Calculated properties

monoclinic RbNaZnBr$_{4}$ (P2$_{1}$/m) was studied in r2SCAN+rVV10, where its electrons per atom (filled shells, Rb 4p) equals 6.0, its band centre from the valence band top (filled shells, Rb 4p) equals -9.37 eV, its electrons per atom (filled shells, Zn 3d) equals 10, its band centre from the valence band top (filled shells, Zn 3d) equals -5.42 eV, its electrons per atom (filled shells, Br 4p) equals 5.7 and its band centre from the valence band top (filled shells, Br 4p) equals -1.29 eV.
orthorhombic Sc$_{6}$SnS$_{4}$ (Cmcm) was studied in r²SCAN, where its electrons per atom (filled shells, S 3p) equals 4.7 and its band centre from the Fermi level (filled shells, S 3p) equals -5.66 eV.
orthorhombic TiCuZnGa (Pmmm) was studied in r²SCAN, where its electrons per atom (filled shells, Ga 4s) equals 1.4, its band centre from the Fermi level (filled shells, Ga 4s) equals -6.61 eV, its electrons per atom (filled shells, Ga 4p) equals 2.8 and its band centre from the Fermi level (filled shells, Ga 4p) equals -3.16 eV.
hexagonal LaCo$_{6}$As$_{4}$ (P$\bar{6}$m2) was studied in r²SCAN, where its electrons per atom (filled shells, La 5d) equals 2.5, its electrons per atom (filled shells, La 4f) equals 0.3, its band centre from the Fermi level (filled shells, La 4f) equals -2.02 eV, its electrons per atom (filled shells, Co 3d) equals 7.9, its band centre from the Fermi level (filled shells, Co 3d) equals -2.07 eV and its electrons per atom (filled shells, As 4s) equals 1.6.
Within r²SCAN, La2Ag3 (I4/mmm) is found to have an electrons per atom (filled shells, La 5d) of 2.3, a band centre from the Fermi level (filled shells, La 5d) of -1.85 eV, an electrons per atom (filled shells, La 4f) of 0.1, a band centre from the Fermi level (filled shells, La 4f) of -1.84 eV, an electrons per atom (filled shells, Ag 4d) of 9.7 and a band centre from the Fermi level (filled shells, Ag 4d) of -5.04 eV.
tetragonal RuPd$_{2}$In$_{3}$ (P4/mmm) was studied in r²SCAN, where its electrons per atom (filled shells, Ru 4d) equals 7.6, its band centre from the Fermi level (filled shells, Ru 4d) equals -1.77 eV, its electrons per atom (filled shells, Pd 4d) equals 9.4, its band centre from the Fermi level (filled shells, Pd 4d) equals -3.32 eV, its electrons per atom (filled shells, In 5s) equals 1.0 and its band centre from the Fermi level (filled shells, In 5s) equals -6.76 eV.
ZrGa3Al2 (Cmmm) was studied in r²SCAN, where its electrons per atom (filled shells, Zr 4d) equals 3.4, its band centre from the Fermi level (filled shells, Zr 4d) equals -2.55 eV, its electrons per atom (filled shells, Ga 4s) equals 1.1, its band centre from the Fermi level (filled shells, Ga 4s) equals -6.49 eV, its electrons per atom (filled shells, Ga 4p) equals 2.1 and its band centre from the Fermi level (filled shells, Ga 4p) equals -4.06 eV.
Rb2ScSi4O10F (P21/m) was studied in r²SCAN, where its electrons per atom (filled shells, O 2p) equals 5.2, its band centre from the valence band top (filled shells, O 2p) equals -2.46 eV, its electrons per atom (filled shells, F 2p) equals 5.6 and its band centre from the valence band top (filled shells, F 2p) equals -2.63 eV.
trigonal Ba$_{3}$Fe$_{2}$TcO$_{9}$ (P$\bar{3}$m1) was studied in r2SCAN+U, where its electrons per atom (filled shells, Ba 5p) equals 5.9, its band centre from the Fermi level (filled shells, Ba 5p) equals -11.50 eV, its electrons per atom (filled shells, Fe 3d) equals 5.7, its band centre from the Fermi level (filled shells, Fe 3d) equals -6.35 eV, its electrons per atom (filled shells, Tc 4d) equals 4.4 and its band centre from the Fermi level (filled shells, Tc 4d) equals -5.43 eV.
monoclinic FeNbTe$_{2}$ (P2$_{1}$/c) was studied in r2SCAN+rVV10, where its electrons per atom (filled shells, Te 5p) equals 4.3 and its band centre from the Fermi level (filled shells, Te 5p) equals -3.49 eV.
monoclinic La$_{3}$Au$_{4}$Ge$_{4}$ (C2/m) was studied in r²SCAN, where its electrons per atom (filled shells, La 5d) equals 2.1, its band centre from the Fermi level (filled shells, La 5d) equals -2.46 eV, its electrons per atom (filled shells, La 4f) equals 0.2, its band centre from the Fermi level (filled shells, La 4f) equals -1.94 eV, its electrons per atom (filled shells, Au 5d) equals 9.5 and its band centre from the Fermi level (filled shells, Au 5d) equals -5.12 eV.
Ca5Sb2As2 (Cmce) was studied in r2SCAN+rVV10, where its electrons per atom (filled shells, Sb 5s) equals 1.7, its band centre from the valence band top (filled shells, Sb 5s) equals -9.34 eV, its electrons per atom (filled shells, Sb 5p) equals 4.5, its band centre from the valence band top (filled shells, Sb 5p) equals -2.48 eV, its electrons per atom (filled shells, As 4s) equals 1.8 and its band centre from the valence band top (filled shells, As 4s) equals -9.55 eV.